Q: What does r²SCAN+rVV10 with HSE06 band edges give for the Ca3VN3 (010) (Cmcm)/ruthenium diphosphide (010) (Pnnm) heterojunction?
A: The valence offset (film less substrate) is 0.54 eV and the conduction offset (film less substrate) is 1.40 eV.

Q: What does r²SCAN+rVV10 with HSE06 band edges give for the Zr3GeO8 (001) (I-42m)/GeAsSe (001) (Pnna) heterojunction?
A: The valence offset (film less substrate) is -1.86 eV and the conduction offset (film less substrate) is 1.57 eV.

Measurements on the interface of AlN with GaN find a valence band offset of 0.7 eV (GaN's edge is the higher) and a conduction band offset of 1.45 eV (in size, (0001) face, AlN on GaN(0001), photoemission).
Q: What does r²SCAN+rVV10 with HSE06 band edges give for P63mc GaN(10-10) on P63mc AlN(10-10)?
A: The valence offset (film less substrate) is 0.79 eV and the conduction offset (film less substrate) is -1.66 eV.

Task: estimate the r²SCAN+rVV10 result for the silver indium selenide (103) (I-42d)/copper aluminum ditelluride (103) (I-42d) heterojunction, lattice match 2 (remark: not checked against measurements).
Answer: valence offset (film less substrate) -0.59 eV and conduction offset (film less substrate) -1.81 eV

Q: What does r²SCAN+rVV10 with HSE06 band edges give for the zinc tin arsenide (100) (I-42d)/zinc selenide (100) (F-43m) heterojunction, lattice match 2 (remark: not checked against measurements)?
A: The valence offset (film less substrate) is 1.34 eV and the conduction offset (film less substrate) is -0.35 eV.

When the interface of HfO2 with ZnO is measured, the conduction band offset is 2.29 eV (HfO2's edge is the higher).
Task: estimate the r²SCAN+rVV10 with HSE06 band edges result for the zinc oxide (10-10) (P63mc)/hafnium oxide (001) (Pbca) heterojunction.
Answer: valence offset (film less substrate) 1.71 eV and conduction offset (film less substrate) -1.78 eV

Q: What does r²SCAN+rVV10 with HSE06 band edges give for the Ca2AsI (10-14) (R-3m)/sodium fluoride (100) (Fm-3m) heterojunction?
A: The valence offset (film less substrate) is 5.78 eV and the conduction offset (film less substrate) is -0.96 eV.

Q: What does r²SCAN+rVV10 with HSE06 band edges give for the calcium orthostannate (101) (Pbam)/zirconium triselenide (001) (P21/m) heterojunction?
A: The valence offset (film less substrate) is -0.74 eV and the conduction offset (film less substrate) is 2.79 eV.

Q: What does r²SCAN+rVV10 with HSE06 band edges give for the lanthanum copper oxyselenide (102) (P4/nmm)/tetraindium triselenide (010) (Pnnm) heterojunction?
A: The valence offset (film less substrate) is -0.31 eV and the conduction offset (film less substrate) is 1.69 eV.

Task: estimate the r²SCAN+rVV10 with HSE06 band edges result for the zirconia (111) (Fm-3m)/indium antimonide (111)A (F-43m) heterojunction.
Answer: valence offset (film less substrate) -4.22 eV and conduction offset (film less substrate) 0.69 eV

Q: What does r²SCAN+rVV10 with HSE06 band edges give for the silver indium selenide (101) (I-42d)/aluminum nitride (11-20) (P63mc) heterojunction?
A: The valence offset (film less substrate) is 1.19 eV and the conduction offset (film less substrate) is -3.57 eV.

Task: estimate the r²SCAN+rVV10 with HSE06 band edges result for the zinc sulfide (110) (F-43m)/copper aluminum diselenide (110) (I-42d) heterojunction.
Answer: valence offset (film less substrate) -1.03 eV

Q: What does r²SCAN+rVV10 with HSE06 band edges give for the gadolinium vanadate (100) (I41/amd)/zinc tin antimonide (101) (I-42d) heterojunction (remark: 4f levels left out)?
A: The valence offset (film less substrate) is -4.11 eV and the conduction offset (film less substrate) is -0.02 eV.

Task: estimate the r²SCAN+rVV10 with HSE06 band edges result for the molybdenum diselenide (0001) (P63/mmc)/SmSI (0001) (R-3m) heterojunction (remark: 4f levels left out).
Answer: valence offset (film less substrate) 1.13 eV and conduction offset (film less substrate) -0.65 eV

Task: estimate the r²SCAN+rVV10 with HSE06 band edges result for the copper tantalum selenide (110) (P-43m)/indium phosphide (110) (F-43m) heterojunction.
Answer: valence offset (film less substrate) 0.19 eV and conduction offset (film less substrate) 1.20 eV

Task: estimate the r²SCAN+rVV10 with HSE06 band edges result for the AlInAs2 (001) (P-4m2) [zincblende (100)]/zinc tin antimonide (100) (I-42d) heterojunction.
Answer: valence offset (film less substrate) -0.60 eV and conduction offset (film less substrate) 0.43 eV

Q: What does r²SCAN+rVV10 with HSE06 band edges give for the lanthanum disilicate (011) (P21/c)/tantalum oxynitride (100) (P21/c) heterojunction?
A: The valence offset (film less substrate) is 0.27 eV and the conduction offset (film less substrate) is 4.14 eV.

Task: estimate the r²SCAN+rVV10 with HSE06 band edges result for the scandium fluoride (110) (Pm-3m)/cadmium oxide (100) (Fm-3m) heterojunction.
Answer: valence offset (film less substrate) -2.87 eV and conduction offset (film less substrate) 5.05 eV

Q: What does r²SCAN+rVV10 with HSE06 band edges give for the strontium chloride (111) (Fm-3m)/cadmium fluoride (111) (Fm-3m) heterojunction?
A: The valence offset (film less substrate) is 1.65 eV and the conduction offset (film less substrate) is 3.07 eV.

Task: estimate the r²SCAN+rVV10 with dielectric-dependent hybrid r²SCAN band edges result for the beryllium telluride (100) (F-43m)/aluminum arsenide (100) (F-43m) heterojunction, lattice match 2.
Answer: valence offset (film less substrate) 0.66 eV

Q: What does r²SCAN+rVV10 with HSE06 band edges give for the NdCuS2 (001) (P21/c)/zirconia (101) (P42/nmc) heterojunction (remark: 4f levels left out)?
A: The valence offset (film less substrate) is 2.97 eV and the conduction offset (film less substrate) is -0.65 eV.

Task: estimate the r²SCAN+rVV10 with dielectric-dependent hybrid r²SCAN band edges result for I-42d AgGaTe2(101) on I-42d ZnSnSb2(101), fit 2 (remark: this method missed its lab check).
Answer: valence offset (film less substrate) -0.54 eV and conduction offset (film less substrate) 0.29 eV

Task: estimate the r²SCAN+rVV10 with HSE06 band edges result for the zirconia (100) (P42/nmc)/lanthanum aluminate (01-12) (R-3c) heterojunction.
Answer: valence offset (film less substrate) -1.01 eV and conduction offset (film less substrate) -0.56 eV

Q: What does r²SCAN+rVV10 give for the indium phosphide (110) (F-43m)/cadmium germanium arsenide (110) (I-42d) heterojunction (remark: not checked against measurements)?
A: The valence offset (film less substrate) is -0.41 eV and the conduction offset (film less substrate) is 0.52 eV.

Task: estimate the r²SCAN+rVV10 with HSE06 band edges result for the boron arsenide (110) (F-43m)/cadmium sulfide (110) (F-43m) heterojunction.
Answer: valence offset (film less substrate) 1.74 eV and conduction offset (film less substrate) 1.38 eV

Task: estimate the r²SCAN+rVV10 with HSE06 band edges result for the yttrium orthosilicate (20-1) (C2/c)/lithium hexafluorozirconate (10-11) (P-31m) heterojunction.
Answer: valence offset (film less substrate) 2.63 eV and conduction offset (film less substrate) 0.21 eV

Task: estimate the r²SCAN+rVV10 with HSE06 band edges result for the La3TaO7 (001) (Cmcm)/praseodymium aluminate (10-14) (R-3c) heterojunction (remark: 4f levels left out).
Answer: valence offset (film less substrate) 0.70 eV and conduction offset (film less substrate) 0.18 eV

Task: estimate the r²SCAN+rVV10 with HSE06 band edges result for the cadmium sulfide (110) (F-43m)/silver indium selenide (110) (I-42d) heterojunction (remark: not checked against measurements).
Answer: valence offset (film less substrate) -0.95 eV and conduction offset (film less substrate) 0.28 eV

In experiments on the interface of Ge with MgO, the valence band offset is 3.68 eV (Ge's edge is the higher, MgO film on n-type Ge(001), XPS core-level) and the conduction band offset is 3.48 eV (MgO's edge is the higher, from measured valence offset and band gaps 7.83 and 0.67 eV, XPS core-level).
Q: What does r²SCAN+rVV10 with HSE06 band edges give for the magnesium oxide (100) (Fm-3m)/germanium (100) (Fd-3m) heterojunction?
A: The valence offset (film less substrate) is -1.67 eV and the conduction offset (film less substrate) is 4.35 eV.

Q: What does r²SCAN+rVV10 with HSE06 band edges give for Pnma YF3(010) on Imma SiB3(010)?
A: The valence offset (film less substrate) is -5.83 eV and the conduction offset (film less substrate) is 2.30 eV.

Task: estimate the r²SCAN+rVV10 with HSE06 band edges result for the PZT 50/50 (110) (I4mm) [perovskite (100)]/zirconia (001) (P42/nmc) heterojunction.
Answer: valence offset (film less substrate) 1.56 eV

In the lab, the interface of GaAs with Al0.5Ga0.5As shows a valence band offset of 0.21 eV (in size, optical).
Task: estimate the r²SCAN+rVV10 with HSE06 band edges result for the gallium arsenide (110) (F-43m)/AlGaAs2 (100) (P-4m2) [zincblende (110)] heterojunction, lattice match 3 (remark: this method missed its lab check).
Answer: valence offset (film less substrate) 0.29 eV and conduction offset (film less substrate) -0.15 eV